First-principles data

| compound | space group | case | functional | remark | log10 of the solubility in Br atoms per host atom (100 °C) | log10 of the solubility in Br atoms per host atom (400 °C) | log10 of the solubility in Br atoms per host atom (800 °C) |
|---|---|---|---|---|---|---|---|
| cubic iridium | Fm3̄m, cubic | Brᵢ defect, 1 bar Br₂ atmosphere, in the absence of compound formation | r2SCAN | not checked against measurements; the small cell strains the interstitial, raising its energy | -154.7 | -88.1 | -57.2 |